First-principles data

compound & space group & system & method & remark & net magnetization [μ_B/atom] \\
\hline
Tl$_2$MnSnCl$_6$ & R$\bar{3}$, No. 148 & (11$\bar{2}$0) surface plane, 7.4 Å film & HSE12 & not the ground state & 0.50 \\
NpPt & Cmcm, No. 63 & (010) surface plane, 5.1 Å film & PBEsol+SOC & doubtful: differences from other cells or methods may come from unequal k-meshes, smearings or other settings & 1.85 \\
VSn2PtS8 & Cm & - & r²SCAN+D3(BJ) & - & 0.08 \\
LaMoO$_4$ & I4$_1$/amd, No. 141 & - & r²SCAN+rVV10 & - & 0.17 \\
CrOCl (chromium(III) oxide chloride) & Pmmn, No. 59 & two-dimensional crystal, 1 layer & LDA+U & - & 1.00 \\
TaMnPt$_2$ & I4/mmm, No. 139 & - & HSE03 & - & 0.83 \\
FeCuPd$_8$Pt & Cm, No. 8 & - & DFT-PBEsol & - & 0.46 \\
Ta$_2$Co$_3$Ru & R$\bar{3}$m, No. 166 & - & OFR2 & - & 0.32 \\
CrPd$_3$Cu$_3$ & - & (0001)-oriented film, about 11 Å thick (on the ordered crystal's own axes), with V for the outermost Cr & DFT-PBEsol & - & 0.42 \\
CrCo$_5$ & Cm, No. 8 & (010) surface plane, 4.9 Å film & DFT-PBEsol & - & 1.16 \\
Fe$_5$Co$_6$Al & - & (001)-oriented film, about 12 Å thick ({110} on the underlying cubic axes), with Ni for the outermost Co & DFT-PBEsol & - & 1.78 \\
NiWO4 & P21/c & (001) surface, 10.0 Å film & DFT-HSE06 & - & 0.33 \\
CrIr$_2$Rh & I4/mmm, No. 139 & - & DFT-r2SCAN & - & 0.38 \\
FePt$_2$ & - & (10$\bar{1}$0)-oriented film, about 15 Å thick, with Os for the outermost Fe & DFT-HSE06 & - & 1.30 \\
CrPdP & P-62m & (10-10) surface, 5.5 Å film & rev-vdW-DF2+SOC & - & 1.09 \\
CoNiSi & Pnma, No. 62 & (110) surface plane, 7.3 Å film & HSE03 & - & 0.59 \\